Task: estimate the DFT (PBEsol) result for the rhombohedral ordered In<sub>0.5</sub>Ga<sub>0.5</sub>P<sub>0.5</sub>Sb<sub>0.5</sub>(11-20) surface [No. 160] (4.2 Å thick layer).
Answer: electron affinity 3.74 eV

Task: estimate the HSE06@PBE result for a sheet of tetragonal Li<sub>4</sub>OI<sub>2</sub> [No. 139] (number of layers: 3).
Answer: electron affinity 1.31 eV

Q: What does revPBE give for a neutral V<sub>In</sub> center (next to 6 As and 2 In) in orthorhombic In<sub>5</sub>GaAs<sub>6</sub> [No. 38] (24-atom supercell, referenced to the pure elements) (remark: doubtful: it includes the strain energy of another functional's geometry)?
A: The formation energy is 0.26 eV.

Q: What does DFT (PBEsol) give for the rhombohedral Hf<sub>4</sub>C<sub>3</sub>N(11-20) surface [No. 166] (6.5 Å thick layer)?
A: The surface energy is 3.67 J/m2.

Q: What does r2SCAN+rVV10 give for a sheet of monoclinic ordered HfSe<sub>0.75</sub>S<sub>1.25</sub> [No. 8] (number of layers: 3)?
A: The electron affinity is 5.20 eV.

Task: estimate the DFT (r2SCAN) result for the hexagonal NaBaP(10-10) surface [No. 189] (13.6 Å thick layer).
Answer: ionization energy 2.38 eV

Task: estimate the DFT (PBEsol) result for the monoclinic ordered Na<sub>0.5</sub>Li<sub>0.5</sub>TiO<sub>2</sub>(010) surface [No. 12] (4.4 Å thick layer).
Answer: surface energy 1.42 J/m2

Q: What does DFT (PBE) give for a Zn<sub>Ga</sub> center in alpha-gallium(III) oxide (1 in every 16 substituted)?
A: The computed widest gap near the Fermi level is 2.251 eV and the computed gap between filled and empty levels is 0.000 eV.
Experiment gives undoped Ga2O3 (α, corundum, R-3c) a band gap of 5.1 eV.